Calculated properties

DD-RSH-CAM predicts that a Pt dopant on a Cd site in wurtzite cadmium(II) sulfide in No. 186 has a distance from the Pt atom to its nearest neighbour, S (charge +1) of 2.37 Å, a displacement of the Pt atom from the lattice site (charge +1) of 0.01 Å, a distance from the Pt atom to its nearest neighbour, S (charge 0) of 2.39 Å, a displacement of the Pt atom from the lattice site (charge 0) of 0.30 Å, a distance from the Pt atom to its nearest neighbour, S (charge -1) of 2.30 Å and a displacement of the Pt atom from the lattice site (charge -1) of 0.84 Å.